Simulation summary

Formula	Space group	Method	Computed minimum direct band gap [eV]
AlGa2InP4	Cm	PBE0@PBE	2.894